{"compound": "CaTl2Te4", "space_group": "Cccm", "method": "DFT (PBEsol)", "bulk modulus B [GPa]": 28}